HSE06 on r²SCAN geometries gives an O atom (bonded to 1 In, 1 Ga and 1 Zn at 1.89 to 2.16 Å) in low-density amorphous InGaZnO4 (5.53 g/cm³) (sample 2, generated by quenching, no defect introduced) (remark: such values missed their lab check; a learned potential made the glass) a quadrupole coupling C_Q of ¹⁷O of 4.38 MHz.